{"formula": "orthorhombic Mn3Ir intermetallic", "sg": "Pmmn", "xc": "r2SCAN", "Im ε_inter at ħω = 3 eV": 20, "Im ε_inter at ħω = 5 eV": 10}
{"formula": "TiMoAs4", "sg": "Cm", "xc": "r2SCAN", "Im ε_inter at ħω = 3 eV": 22, "Im ε_inter at ħω = 5 eV": 16}
{"formula": "cubic MgRhIrSn intermetallic", "sg": "F-43m", "xc": "r2SCAN", "Im ε_inter at ħω = 0.5 eV": 30, "Im ε_inter at ħω = 0.75 eV": 31, "Im ε_inter at ħω = 1 eV": 27, "Im ε_inter at ħω = 1.25 eV": 23, "Im ε_inter at ħω = 1.5 eV": 19, "Im ε_inter at ħω = 2 eV": 15}
{"formula": "orthorhombic La2PSe", "sg": "Pmmn", "xc": "r²SCAN+rVV10", "Im ε_inter at ħω = 0.5 eV": 23, "Im ε_inter at ħω = 0.75 eV": 4.0, "Im ε_inter at ħω = 1 eV": 1.2, "Im ε_inter at ħω = 1.25 eV": 0.59, "Im ε_inter at ħω = 1.5 eV": 0.42, "Im ε_inter at ħω = 2 eV": 0.98}
{"formula": "hexagonal Co3InSn5 intermetallic", "sg": "P6/mmm", "xc": "r2SCAN", "Im ε_inter at ħω = 0.5 eV": 101, "Im ε_inter at ħω = 0.75 eV": 56, "Im ε_inter at ħω = 1 eV": 45, "Im ε_inter at ħω = 1.25 eV": 41, "Im ε_inter at ħω = 1.5 eV": 38, "Im ε_inter at ħω = 2 eV": 29}
{"formula": "tetragonal CaNi4Al8 intermetallic", "sg": "I4/mmm", "xc": "r2SCAN", "Im ε_inter at ħω = 3 eV": 20, "Im ε_inter at ħω = 5 eV": 10}
{"formula": "orthorhombic HfNb2Mn intermetallic", "sg": "Immm", "xc": "r2SCAN", "Im ε_inter at ħω = 0.5 eV": 88, "Im ε_inter at ħω = 0.75 eV": 53, "Im ε_inter at ħω = 1 eV": 33, "Im ε_inter at ħω = 1.25 eV": 34, "Im ε_inter at ħω = 1.5 eV": 30, "Im ε_inter at ħω = 2 eV": 32}
{"formula": "tetragonal VRhPt2 intermetallic", "sg": "P4/mmm", "xc": "r2SCAN", "Im ε_inter at ħω = 3 eV": 22, "Im ε_inter at ħω = 5 eV": 5.8}
{"formula": "orthorhombic calcium nickel phosphide (Ca3NiP4)", "sg": "Immm", "xc": "r2SCAN", "Im ε_inter at ħω = 0.5 eV": 9.6, "Im ε_inter at ħω = 0.75 eV": 5.0, "Im ε_inter at ħω = 1 eV": 3.3, "Im ε_inter at ħω = 1.25 eV": 2.5, "Im ε_inter at ħω = 1.5 eV": 7.1, "Im ε_inter at ħω = 2 eV": 5.9}
{"formula": "Mg2Ag4Zn", "sg": "Cmmm", "xc": "r2SCAN", "Im ε_inter at ħω = 3 eV": 5.3, "Im ε_inter at ħω = 5 eV": 2.7}
{"formula": "orthorhombic PtAu2Ga6 intermetallic", "sg": "Immm", "xc": "r2SCAN", "Im ε_inter at ħω = 3 eV": 19, "Im ε_inter at ħω = 5 eV": 4.0}
{"formula": "hexagonal zinc titanium nitride (ZnTi4N3)", "sg": "P6_3/mmc", "xc": "r2SCAN", "Im ε_inter at ħω = 0.5 eV": 65, "Im ε_inter at ħω = 0.75 eV": 55, "Im ε_inter at ħω = 1 eV": 48, "Im ε_inter at ħω = 1.25 eV": 31, "Im ε_inter at ħω = 1.5 eV": 23, "Im ε_inter at ħω = 2 eV": 24}
{"formula": "SrCaLa2Se4", "sg": "P2/m", "xc": "r²SCAN+rVV10", "Im ε_inter at ħω = 3 eV": 0.74, "Im ε_inter at ħω = 5 eV": 7.2}
{"formula": "tetragonal lanthanum iridium germanide (LaIrGe)", "sg": "I4_1md", "xc": "r2SCAN", "Im ε_inter at ħω = 0.5 eV": 40, "Im ε_inter at ħω = 0.75 eV": 65, "Im ε_inter at ħω = 1 eV": 43, "Im ε_inter at ħω = 1.25 eV": 23, "Im ε_inter at ħω = 1.5 eV": 16, "Im ε_inter at ħω = 2 eV": 23}
{"formula": "Ba2Pt3AuSn4", "sg": "P-4m2", "xc": "r2SCAN", "Im ε_inter at ħω = 0.5 eV": 47, "Im ε_inter at ħω = 0.75 eV": 44, "Im ε_inter at ħω = 1 eV": 32, "Im ε_inter at ħω = 1.25 eV": 25, "Im ε_inter at ħω = 1.5 eV": 24, "Im ε_inter at ħω = 2 eV": 15}
{"formula": "hexagonal SrCu2Au3 intermetallic", "sg": "P6/mmm", "xc": "r2SCAN", "Im ε_inter at ħω = 0.5 eV": 71, "Im ε_inter at ħω = 0.75 eV": 27, "Im ε_inter at ħω = 1 eV": 18, "Im ε_inter at ħω = 1.25 eV": 13, "Im ε_inter at ħω = 1.5 eV": 12, "Im ε_inter at ħω = 2 eV": 7.1}